According to HSE06, the W interstitial in rutile MgF2 has a nearest-neighbour W–F distance, charge state +5 of 1.88 Å, a nearest-neighbour W–F distance, charge state +4 of 1.95 Å, a nearest-neighbour W–F distance, charge state +3 of 2.01 Å, a nearest-neighbour W–F distance, charge state +2 of 2.08 Å, a nearest-neighbour W–F distance, charge state +1 of 2.15 Å and a nearest-neighbour W–F distance, charge state 0 of 2.11 Å.